{"compound": "molybdenum (Mo)", "space_group": "Im-3m", "system": "interstitial-substitutional N-S pair (S on the Mo site), 108-site supercell, pair distance 2.40 Å, no shared host neighbors, N coordinated to 5 Mo", "method": "DFT-r2SCAN", "offset Δr(S) from the lattice site [Å]": 0.98}